formula & symmetry & system & method & result & measured \\
\hline
GaAlN2 & R-3m & at 1.5 GPa & r²SCAN & lattice constant a 2.916 Å; lattice constant c 14.29 Å; density 5.902 g/cm³; mean distance to the nearest neighbour 2.048 Å; shortest distance from N to its first shell of neighbours 2.033 Å; longest distance from N to its first shell of neighbours 2.093 Å & - \\
MgCd2HgTe4 (magnesium cadmium mercury telluride) & P-42m & at 4 GPa & HSE & lattice constant a 6.347 Å; lattice constant c 6.375 Å; density 6.207 g/cm³; mean distance to the nearest neighbour 2.734 Å; shortest distance from Mg to its first shell of neighbours 2.715 Å; longest distance from Mg to its first shell of neighbours 2.715 Å & - \\
ZnAl4Sb4S & R3m & - & HSE & lattice constant a 4.298 Å; lattice constant c 51.90 Å; density 4.155 g/cm³; mean distance to the nearest neighbour 2.562 Å; shortest distance from Zn to its first shell of neighbours 2.590 Å; longest distance from Zn to its first shell of neighbours 2.601 Å & - \\
LaTi2Ir3 & P4/mmm & - & r²SCAN & lattice constant a 3.082 Å; lattice constant c 10.85 Å; density 13.08 g/cm³; mean distance to the nearest neighbour 2.694 Å; mean distance from La to its 12 nearest neighbours 3.177 Å & - \\
NaSbTe2 & R-3m & - & r²SCAN & lattice constant a 4.401 Å; lattice constant c 22.71 Å; density 5.231 g/cm³; mean distance to the nearest neighbour 3.130 Å & NaSbTe2 (cubic, Fm-3m): density 5.24 g/cm³ (X-ray density, metastable, quenched) \\
Mg2HfO4 (magnesium hafnium oxide) & C2/m & - & r²SCAN & lattice constant a 10.95 Å; lattice constant b 3.290 Å; lattice constant c 5.117 Å; density 5.468 g/cm³; mean distance to the nearest neighbour 1.975 Å; β of the conventional cell 106.4 ° & - \\
Sc2NiAl intermetallic & Pmm2 & - & r²SCAN & lattice constant a 3.253 Å; lattice constant b 4.531 Å; lattice constant c 4.810 Å; density 4.112 g/cm³; mean distance to the nearest neighbour 2.711 Å & - \\
ZrAl7 intermetallic & Fm-3m & - & r²SCAN & lattice constant a 8.137 Å; density 3.454 g/cm³; mean distance to the nearest neighbour 2.877 Å & - \\
Sc4Co intermetallic & I4/m & - & r²SCAN & lattice constant a 8.052 Å; lattice constant c 3.223 Å; density 3.795 g/cm³; mean distance to the nearest neighbour 2.693 Å; shortest distance from Co to its first shell of neighbours 2.693 Å; longest distance from Co to its first shell of neighbours 2.693 Å & - \\
YOI & R-3m & - & r2SCAN+D3(BJ) & lattice constant a 3.904 Å; lattice constant c 32.03 Å; density 5.463 g/cm³; mean distance to the nearest neighbour 2.539 Å; mean distance from I to its 3 nearest neighbours 3.128 Å & - \\
Ca5TeSe4 & Immm & at 1.5 GPa & r²SCAN & lattice constant a 4.213 Å; lattice constant b 5.985 Å; lattice constant c 21.11 Å; density 4.017 g/cm³; mean distance to the nearest neighbour 2.943 Å; shortest distance from Te to its first shell of neighbours 2.993 Å & - \\
GaAl4BAs6 & Cm & - & r²SCAN & lattice constant a 20.37 Å; lattice constant b 3.893 Å; lattice constant c 6.436 Å; density 4.153 g/cm³; mean distance to the nearest neighbour 2.331 Å; β of the conventional cell 90.08 ° & - \\
Cs2Li4PSb & Pmm2 & - & HSE & lattice constant a 4.570 Å; lattice constant b 7.236 Å; lattice constant c 6.862 Å; density 3.265 g/cm³; mean distance to the nearest neighbour 2.794 Å & - \\
Sc2HfN2 (scandium hafnium nitride) & Immm & - & r²SCAN & lattice constant a 3.197 Å; lattice constant b 4.482 Å; density 7.063 g/cm³; mean distance to the nearest neighbour 2.212 Å; mean distance from Hf to its 4 nearest neighbours 2.245 Å & - \\
Ga2O3 & R-3 & - & r²SCAN & lattice constant a 5.024 Å; lattice constant c 13.85 Å; density 6.169 g/cm³; mean distance to the nearest neighbour 1.910 Å; shortest distance from Ga to its first shell of neighbours 1.889 Å; longest distance from Ga to its first shell of neighbours 1.991 Å & Ga2O3 (α, R-3c): density 6.48 g/cm³ (293 K) \\
AgAcPH & P4/nmm & - & r²SCAN & lattice constant a 4.202 Å; lattice constant c 8.656 Å; density 7.973 g/cm³; mean distance to the nearest neighbour 2.650 Å; shortest distance from H to its first shell of neighbours 2.592 Å; longest distance from H to its first shell of neighbours 2.592 Å & - \\